We ran DFT-HSE06 on Mo2Cr3Fe [#166] (8 GPa) (remark: without LO-TO splitting) and found that its highest zone-center phonon frequency is 379 cm⁻¹. When Ti2PtS4Se2 [#156] is calculated with HSE06+D3(BJ) (remark: without LO-TO splitting), the highest zone-center phonon frequency is 402 cm⁻¹. When InGaBAs3 [Cm] is calculated with DFT-r2SCAN (remark: without LO-TO splitting), the highest zone-center phonon frequency is 597 cm⁻¹. We ran GFN1-xTB (tight binding) on Ga6P3SbAs2 [#8] (remark: without LO-TO splitting) and found that its highest zone-center phonon frequency is 321 cm⁻¹. When WRu3 [#65] (constrained to the WMo3 lattice) is calculated with DFT-PBEsol (remark: without LO-TO splitting), the highest zone-center phonon frequency is 152 cm⁻¹. When stannite Cu2ZnGeS4 [I-42m] (-1% biaxial strain in the (001) plane) is calculated with CHGNet 0.3.0 (machine-learned potential) (remark: without LO-TO splitting), the highest zone-center phonon frequency is 267 cm⁻¹. When ZrMoIr6 [#123] is calculated with DFT-PBEsol (remark: without LO-TO splitting), the highest zone-center phonon frequency is 227 cm⁻¹. When SrGa2O4 [Pnma] is calculated with r²SCAN+D3(BJ)-ATM (remark: without LO-TO splitting), the highest zone-center phonon frequency is 641 cm⁻¹.